Formula  Space group  Case  Functional  Remark  Result
amorphous In-Ga oxide (In:Ga = 2:1)  -  O atom (bonded to 3 In and 1 Ga at 2.01 to 2.26 Å), defect-free, quenched sample 8  r2SCAN with semicore states  such values missed their lab check; a learned potential made the glass  NQCC C_Q for ¹⁷O -2.43 MHz
In_Al in NiAl(100) (Al termination, depth 2.9 Å)  -  -  RPBE on rescaled rev-vdW-DF2 geometries  the same calculation in rev-vdW-DF2 missed its lab check on pure metals  ΔE_seg (this site minus the equivalent site at 5.7 Å depth) -0.19 eV
reaction HfHCpN* → HfHN* + (Cp)* on Hf/N-terminated HfN(100)  -  -  optB88-vdW//rev-vdW-DF2  the same calculation in rev-vdW-DF2 missed its lab check; DFT didn't follow the whole path  activation energy (Ea) relative to the adsorbed reactant state 1.49 eV
amorphous mixed oxide of indium, gallium and zinc in the atomic proportions 1:1:2  -  Zn atom (bonded to 4 O at 1.95 to 2.07 Å), quenched, defect-free, sample ID 8  LAK on r2SCAN geometries  such values missed their lab check; a learned potential made the glass  C_Q (e²qQ/h) of ⁶⁷Zn -20.5 MHz
the reaction Ru(EtCp)2* → Ru(cyclo[C(CH2CH3)CCHCHCH])(EtCp)* + H* on Ru(10-15) precovered with 5.9 CO per nm²  -  1.69 nm² cell  optB88-vdW//rev-vdW-DF2  the same calculation in rev-vdW-DF2 missed its lab check on clean surfaces' barriers; the barrier may be too low, as DFT didn't follow the whole path  ΔETS relative to the clean surface (gas-phase reference for both) -0.39 eV
alpha-Al2O3  -  Al-site Hf paired with Al-site Hf (Hf_Al–Hf_Al), charge -1, spin 1/2, about Ci symmetry, nucleus: Al with 6 O at 1.83 to 1.99 Å, 3.23 Å from the atom with the most spin, mean of 2 alike  r2SCAN on HSE06 geometries  -  e²qQ/h of ²⁷Al -4.00 MHz; ∫(ρ↑ − ρ↓) dV over the atom's Voronoi cell 0.006 electrons
2H-AlN  -  Al-site Ge paired with a N self-interstitial (Ge_Al–N_i), charge -1, spin 1/2, about Cs symmetry, nucleus: Al with 4 N at 1.87 to 1.89 Å, 4.94 Å from the atom with the most spin, mean of 2 alike  PBEsol on HSE06 geometries  this charge is never the stable one; the isotropic part lacks core polarization  a_iso(²⁷Al) 17.8 MHz; b(²⁷Al) = (A∥ − A_iso)/2 0.72 MHz
Si(001)-2×1 surface without adsorbates  -  band of the antisymmetric Si-Cl stretch of Cl bonded to Si (2 modes per cell) at the reacting site after the step SiHCl3(g) → SiCl3* + H* (at the two atoms of one dimer (bare Ge and bare Ge)), computational cell 2.4 nm² in area  rev-vdW-DF2  the product may have lower forms  mean harmonic wavenumber weighted by IR intensity 539 1/cm
tetragonal VAl3  I4/mmm, tetragonal  D0₂₂, uniaxial tension along [110], other stresses relaxed  DFT-r2SCAN  -  ρv² of the slowest elastic wave at 15% elongation 32.4 GPa
TiO2 in the rutile structure with Ti partially replaced by Pb and Ta (1 and 2, respectively, in 16 formula units)  -  energetically most favorable arrangement found, no external stress, P1 space group, axes of the rutile parent cell with a ≤ b, single-domain fixed-cell response at 0 K  DFT-PBEsol  the same calculation in r2SCAN+rVV10 missed its lab check; the rutile cell can't hold a distortion that may lower it; the cell is polar, so this may be a frozen ferroelectric's response; the gap is narrow, which makes responses unsure; undoped rutile TiO2 comes out much too soft  mean static dielectric constant ε0 235; εs along a 161; static κ along the b axis 166; c-axis static κ 379
W  Im-3m  kink in the step along [-111] on the (211) surface, unreconstructed, from the vicinal (15 5 8) and (15 7 10) surfaces with kinks 8.2 Å apart and terraces 10.7 and 11.7 Å wide, mean of its two sorts of kink  LDA on rescaled PBEsol geometries  the same calculation in r2SCAN+rVV10 missed its lab check; not converged with the slab's thickness or the k-mesh  E_kink 420 meV; average thermal kink spacing estimated at 25 °C for non-interacting kinks 1.7e+06 nm; average thermal kink spacing estimated at 200 °C for non-interacting kinks 4000 nm; average thermal kink spacing estimated at 400 °C for non-interacting kinks 190 nm
α-cristobalite SiO2(101) with 4.9 NH2 per nm²  -  etch step (*O)3Si(OH) + H2O(g) + H2O(g) → (*O)2Si(OH)2 + *OH + H2O(g) (H2O breaking the Si-O back bond, with a second H2O as the proton's relay), 1.63 nm² cell  r2SCAN+rVV10  the surface is metastable, as it has a lower form  lower limit of the transition-state imaginary vibrational frequency 723 1/cm
hydroxylated (0001) surface of hexagonal La2O3 with 10.0 OH groups per nm²  -  C atom (in C3H7AlO; bonded to 3 H and C; one of 2 alike) of the adsorbed product of the step O-H* + O-AlMe(OiPr)* → (O)2Al(OiPr)* + CH4 (earlier: AlMe2(OiPr) monomer binds at O-H and loses Me as CH4), at a coverage of 0.83/nm²  HSE06 ΔSCF on r2SCAN+rVV10 geometries  its lab check passed, but had no case like this; one of several forms of this termination; the surface is metastable, as it has a lower form; the product may have lower forms; a little less sure, as it converged slowly  C 1s BE (vs. E_vac of the adsorbate-free surface, one-point calibration to experiment) 289.20 eV
a single Al adatom on graphene under 3% of biaxial tension  -  -  r2SCAN+rVV10  -  adatom–C bond length (shortest) at the lowest-barrier diffusion transition state 2.32 Å; height h at the TS of the most favorable hop, above the top atom of the clean surface 2.17 Å; q_Bader at the saddle point of the easiest hop 0.83 e; abs(ms) of the adatom from Hirshfeld partitioning, saddle point of the lowest-barrier hop 0.00 Bohr magnetons
formation of cyclo[C(CH2)CHCHCHCH]* and CO* from cyclo[C(CH2CO)CHCHCHCH]* on the Ir(100) facet  -  -  rev-vdW-DF2  this method missed its lab check  activation energy (Ea) relative to the adsorbed reactant state 0.81 eV
initially bare Al(110), then modified (added O: 6.7 per nm²)  -  recoil ejection of Al from the surface, kick along the outward normal to the Al atom, which has 7 Al-Al and 4 Al-O bonds to the surface and lies 1.75 Å below the highest atom, 0.90 nm² cell at 0 K, one trajectory after a recoil of 8.683 eV  r2SCAN molecular dynamics  -  ΔE_pot at 67.09 fs 6.03 eV; ΔE_pot at 84.18 fs 6.47 eV; ΔE_pot at 99.18 fs 6.84 eV
HfO2  Pca21  N on O's site next to Ta on Hf's site, charge +1, spin 1/2, on the O site with 3 Hf at a mean 2.10 Å, about C1 symmetry, nucleus: O with 3 Hf at 2.03 to 2.15 Å, 2.84 Å from the atom with the most spin  r2SCAN on HSE06 geometries  the electron may be partly the host's own  e²qQ/h for ¹⁷O 1.88 MHz; ∫(ρ↑ − ρ↓) dV over the atom's Voronoi cell 0.019 electrons
Ga_i in amorphous Ta2O5  -  charge q = +3, average of all cells  DFT-r2SCAN  a learned potential made the glass  Q_Bader(Ga) at the saddle point of the migration path 1.95 e; M_tot (migration transition state) 0.0 Bohr magnetons; nearest-neighbour distance of Ga at the migration saddle point 1.81 Å; transition-state strain energy of the glass matrix for migration 5.14 eV
monoclinic Ga2O3  -  O-site C paired with an O vacancy (C_O–V_O), on O bonded to 4 Ga at 2.01 Å on average and O bonded to 3 Ga at 1.87 Å on average, magnetization 1 μB per cell at charge -1 and 0 μB per cell at charge -2, not the lowest-energy form at charge -1  DFT-r2SCAN  one charge is never the lowest (negative U); this method missed its lab check  (-/2-) defect level above the top of the valence band 2.33 eV; (-/2-) defect level below the bottom of the conduction band 0.69 eV
the reaction Cu(hfac)(vtms)* + O* → Cu(vtms)* + CF3C(O)2CHC(CF3)O* on Cu(111)  -  hfac: hexafluoroacetylacetonate, vtms: vinyltrimethylsilane, SiC5H12  rev-vdW-DF2  this method puts whole depositions too far uphill  reaction energy at infinite separation of the adsorbed species 0.20 eV
4H-SiC  -  C-site B paired with Si-site Mg (B_C–Mg_Si), on the quasi-cubic site of C and the quasi-cubic site of Si, net spin 1 μB at charge -2 and 0 μB at charge -3  DFT-r2SCAN  the pair isn't bound at some charges; one charge would lose its carrier to a band; such values missed their lab check  Franck–Condon relaxation energy in charge state -2 after a vertical transition from charge state -3 0.34 eV; Huang–Rhys factor S for relaxation in charge state -2 from the geometry of charge state -3 4.5; ħω_eff, charge state q = -2, along the -2/-3 configuration coordinate 67 meV; Franck–Condon relaxation energy in charge state -3 after a vertical transition from charge state -2 0.33 eV; Huang–Rhys factor S for relaxation in charge state -3 from the geometry of charge state -2 4.3; ħω_eff, charge state q = -3, along the -2/-3 configuration coordinate 67 meV
amorphous In-Zn oxide (In:Zn = 2:1)  -  O atom (bonded to 1 In and 3 Zn; 2.62 Å from the defect) at an O vacancy with one H 3.8 Å away (charge -1; as H on metal; the missing O was bonded to 3 In and 1 Zn; the metals nearest to the vacant site are Zn at 1.8 Å, In at 1.8 Å, In at 2.2 Å, Zn at 2.9 Å and In at 3.2 Å)  HSE06 on r2SCAN geometries  such values missed their lab check; a learned potential made the glass; it may ionize in a larger cell; metals trap two of the electrons, and in HSE06 such forms are almost never as stable as charge +1; the sign means little, as η is near 1  NQCC C_Q for ¹⁷O -2.10 MHz
bare Ni(111) surface  -  ordered monolayer of the phosphonic acid C11H26NO3P (R-PO(OH)2 → RPO3H* + ½ H2, R = 11-aminoundecyl), 4.81 molecules/nm², 1 per cell  BEEF-vdW on rev-vdW-DF2 geometries  not checked against measurements; uncertain by about 0.2 μB  FM slab spin moment difference, coated minus uncoated 0.2 μB per molecule
amorphous SiO2 between Pt(111) electrodes  -  Si atom (bonded to 4 O at 1.61 to 1.62 Å; 4.3 Å into the amorphous SiO2 from the electrode's outer plane) in a stack  DFT-r2SCAN  one small model of the interface; the stack has a lower, rebuilt form  net atomic charge of Si from Bader analysis of the ground state 3.37 e; electron gain on the core-hole atom in bands within about 1 eV of the Fermi level 0.00
amorphous InGaZnO4 (cooled at 3 K/ps)  -  In atom (bonded to 6 O; to 5 O without the defect; 2.85 Å from the defect) at interstitial H (charge -1; as a hydroxyl; nearest metals Ga at 2.4 Å, Zn at 2.4 Å, In at 2.5 Å, In at 2.8 Å and Ga at 3.3 Å)  DFT-r2SCAN  not checked against measurements; a learned potential made the glass; it may ionize in a larger cell; metals trap two of the electrons, and in HSE06 such forms are almost never as stable as charge +1; includes a lasting rearrangement of the glass; without the cell's charged background, about 0.2 eV higher per unit of positive charge; with the core hole its sign may differ  initial-state indium 1s core-electron binding energy minus its mean value in the film without defects 0.21 eV; initial-state contribution to the In 1s binding energy shift, referenced to the same atom with no defect present 0.00 eV
cubic ordered Mg0.25Zn0.75Se  P-43m, cubic  Se-site P (P_Se), ordered alloy  DFT-HSE06  not checked against measurements  luminescence band width at 300 K for capture of an electron by the defect with charge 0 0.39 eV
anatase TiO2  -  Ti-site Cr (Cr_Ti), M_tot = 1 μ_B at q = +3, M_tot = 2 μ_B at q = +2  DD-r2SCAN + one-dimensional multiphonon theory with HSE06 coupling  the same atoms are lower as another defect; the spin is unsure; the carrier changes its orbital on the way; the host also self-traps holes; from an extrapolated curve; such values missed their lab check badly, and real capture can be far faster  direct non-radiative multiphonon capture cross-section for holes at 300 K, defect initially in charge state +2 1.5e-17 cm²
aqueous cleavage of the Si-O bond of Si(OH)-O at a corner of the cube Si8O12, whose other corners bear H (a cluster model of SiO2) by water (helped by H3PO4)  -  3 additional explicit water molecules, 1 M etchant, direct pathway without an adduct, not the lowest path found  r2SCAN-D4/SMD//B3LYP-D4  this method missed its lab check  largest free energy barrier at 25 °C measured from the reactants or any preceding minimum 87.7 kJ mol⁻¹
gas-phase dissociation MnCp(CO)2(OH2) → MnCp(CO)2 + H2O  -  -  PBE0-D3(BJ)//ωB97X-D3(BJ)  not checked against measurements; a ground state's spin is unsure  BDE(0 K) 0.41 eV
zinc-blende ZnS  -  S-on-Zn antisite (S_Zn), charge +2, Cs symmetry, local vibrational mode: the 2nd highest of 3 found about its light atoms, mainly a stretch of S-S  DFT-r2SCAN  the structure may be metastable in r2SCAN; the ground state's spin is unsure; the defect has a further local mode, which wasn't calculated; less sure, as it changed much with one k-point  vibrational isotope shift Δν in the harmonic approximation with the defect's S changed from ³²S to ³⁴S -6.1 1/cm; isotope shift of the harmonic wavenumber (³⁴S in place of ³²S at an S 2.12 Å from the defect's S) -5.9 cm-1
zinc blende Al0.75Sc0.25N co-doped with 4.17% Zn and 4.17% Si on the cation sites  -  relaxed lattice parameters and positions (zero stress), one Al32Sc12Si2Zn2N48 SQS, no configurational averaging  r2SCAN+rVV10  not checked against measurements  a-axis lattice parameter 4.489 Å
amorphous Ga-Zn oxide (Ga:Zn = 5:1)  -  O atom (bonded to 3 Ga; 3.99 Å from the defect) (the higher in coupling of 2 such) at interstitial H (charge +1; as a hydroxyl; nearest metals Ga at 2.3 Å, Ga at 2.4 Å, Ga at 2.5 Å, Ga at 2.6 Å and Ga at 3.4 Å)  HSE06 on r2SCAN geometries  such values missed their lab check; a learned potential made the glass; includes a lasting rearrangement of the glass  NQCC C_Q for ¹⁷O 5.81 MHz